{"compound": "Ag2CdHfSe2Te2", "space_group": "Fmm2, orthorhombic", "method": "MACE-MPA-0 (machine-learned potential)", "softest optical mode frequency at q = 0 (negative if unstable) [cm^-1]": 30.84}